- monoclinic Sn2FeLiO6(001) surface [C2/c, monoclinic], 5.5 Å film: HSE (remark: not the ground state) calculated bandgap energy 3.17 eV
- CoIr3Ru, slab model of the (001) surface, about 10 Å thick (on the ordered crystal's own axes), with Ni for the outermost Ir: HSEsol (remark: doubtful) work function 4.59 eV
- SrMgGe3 [Cmcm], (001) surface, 4.0 Å film: r²SCAN (remark: doubtful) electronic DOS in a window of about ±0.2 eV centered on the Fermi energy 0.366 states/eV per atom
- tetragonal AlIr2HfSr [I-4m2, tetragonal], neutral missing strontium atom, 25-atom cell: GAM electronic DOS in a window of about ±0.4 eV centered on the Fermi energy 0.520 states/eV per atom
- cubic TlNaRb2F6 [Fm-3m, cubic], neutral missing thallium atom, 40-atom cell: r²SCAN (remark: doubtful: the cell's symmetry or starting geometry may have kept it from a lower structure) mean outward displacement of first-shell atoms from the defect site -0.025 angstrom, displacement d_max of the most displaced host atom 0.146 angstrom
- Rb6TeSe5 [P31m]: GGA-PBEsol (remark: doubtful) average ε∞ 4.049, polarization-averaged long-wavelength refractive index 2.012
- rhombohedral GaMo2C [R3m, rhombohedral]: SevenNet-l3i5 (machine-learned potential) formation enthalpy -0.15 eV atom⁻¹
- hexagonal Cu4ScLa [P6/mmm, hexagonal]: r²SCAN+rVV10 atomic volume 17.7 Å^3/atom
- hexagonal AlB2N3 [P63mc, hexagonal], silicon substitutional on aluminum, 12.5% Si: r²SCAN unit cell dimension a 2.732 angstrom, c-axis length 13.63 angstrom, average distance from the dopant site to its 4 nearest neighbors 1.751 angstrom, relative change in volume per atom -0.787 %
- MgCdPt3Si [R3m]: GGA-PBEsol mixing energy relative to Mg2Pt3Si and Cd2Pt3Si in the R-3m structure -12.69 meV atom⁻¹
- cubic GdMg3(110) surface [Fm-3m, cubic], 7.7 Å film: LDA (VWN) (remark: not the ground state) calculated bandgap energy 0.00 eV
- orthorhombic Cu3AsTe4 [Pmn21, orthorhombic]: PET-OMat-S (machine-learned potential) atomic volume 27.2 Å^3/atom
- trigonal Ag2PdY3 [P-3m1, trigonal]: MACE-MPA-0 (machine-learned potential) elastic stiffness constant C44 29.94 GPa, Poisson's ratio νH in the Hill approximation 0.308, polycrystalline longitudinal elastic wave velocity vl 3.961 km s⁻¹, aggregate shear-wave velocity VS 2.085 km s⁻¹, elastic-constant Debye temperature TD 242.3 K
- orthorhombic ordered W0.5Mo0.5SeTe [Pmm2, orthorhombic], neutral missing molybdenum atom (next to 4 Se and 2 Te), 24-atom cell, from the pure elements: SevenNet-0 (machine-learned potential) (remark: doubtful: it includes the strain energy of another functional's geometry) defect formation energy 2.60 eV
- monoclinic ZnNaCsS2 [C2/c, monoclinic]: PET-OMAD-S (machine-learned potential) formation enthalpy -1.05 eV atom⁻¹
- orthorhombic CuNi3 [Pmm2, orthorhombic], platinum substitutional on nickel (site 1 of 3), 1 in 24: r²SCAN electronic DOS in a window of about ±0.4 eV centered on the Fermi energy 1.072 states/eV per atom, spin polarization near EF -69.16 %, net spin magnetisation per cell 14.91 μB, maximum site-projected spin moment 0.739 μB
- hexagonal ordered Ta0.5Nb0.5Mo2P3 [P-6m2, hexagonal], neutral molybdenum on the tantalum site, 48-atom cell: r²SCAN+SOC electronic DOS in a window of about ±0.4 eV centered on the Fermi energy 0.418 states/eV per atom
- monoclinic Al2Ga2NP3(010) surface [Cm, monoclinic], 5.5 Å film: WC (remark: doubtful: it includes the strain energy of another functional's geometry) surface energy γ 0.94 J/m2
- trigonal NbTaVC3 [P3m1, trigonal], neutral tantalum on the niobium site (site 2 of 2), 48-atom cell: BEEF-vdW (remark: doubtful: the cell may not be fully relaxed) electronic DOS in a window of about ±0.4 eV centered on the Fermi energy 0.433 states/eV per atom
- tetragonal NbLaNaKO5 [P4/nmm, tetragonal], molybdenum substitutional on niobium, 1 in 4: r²SCAN substitution energy E_sub 3.10 eV
- orthorhombic GaIn4Zn3Ba2 [C222, orthorhombic], tin substitutional on indium (site 2 of 3), 1 in 12: GGA-PBEsol unit cell dimension a 6.555 angstrom, length of lattice vector b 6.587 angstrom, c-axis length 11.43 angstrom, average distance from the dopant site to its 4 nearest neighbors 2.802 angstrom, relative change in volume per atom 0.022 %
- monoclinic VZr2N2 [C2/m, monoclinic]: r²SCAN+rVV10 (remark: doubtful: it includes the strain energy of another functional's geometry) formation enthalpy -1.62 eV atom⁻¹
- CdHg2S3 [Imm2], (100) surface, 12.4 Å film: vdW-DF3-opt2 (remark: doubtful: it includes the strain energy of another functional's geometry) surface energy γ 0.39 J/m2
- tetragonal Al3La4O10 [I4/mmm, tetragonal], carbon substitutional on oxygen (site 3 of 4), 10% C: GGA-PBEsol electronic DOS in a window of about ±0.4 eV centered on the Fermi energy 0.175 states/eV per atom
- trigonal Cu2ScCaGe2 [P-3m1, trigonal], neutral copper on the scandium site, 24-atom cell, from the pure elements: r²SCAN+SOC (remark: doubtful: it includes the strain energy of another functional's geometry) defect formation energy 2.93 eV
- hexagonal PdZr6Se2(10-10) surface [P-62m, hexagonal], 19.3 Å film: PET-MAD-S 1.6 (machine-learned potential) surface energy γ 1.23 J/m2
- ordered GaSe0.5S0.5, 2D sheet: vdW-DF2 ionization potential 6.30 eV
- TiP-type molybdenum monocarbide, indium substitutional on molybdenum (site 1 of 2), 1 in 16: GGA-PBEsol substitution energy E_sub 5.53 eV
- orthorhombic IrSbS(010) surface [Pca21, orthorhombic], 18.1 Å film: HSE electron affinity 4.37 eV
- tetragonal ordered Fe3Ge0.5Si0.5 [P4/mmm, tetragonal], neutral missing silicon atom, 32-atom cell: r²SCAN mean outward displacement of first-shell atoms from the defect site -0.028 angstrom, displacement d_max of the most displaced host atom 0.055 angstrom
- monoclinic GeNO2 [Pm, monoclinic], neutral missing germanium atom (site 1 of 2), 32-atom cell: AK13 net spin magnetisation per cell 4 μB, maximum site-projected spin moment 0.892 μB
- orthorhombic Ta2MgN4 [Cmcm, orthorhombic], neutral missing tantalum atom, 42-atom cell, from the pure elements: GGA-PBEsol (remark: doubtful) defect formation energy 11.72 eV